First-principles data

* ScGaN2 in R-3m, at 8 GPa: PBEsol volume change -3.335 %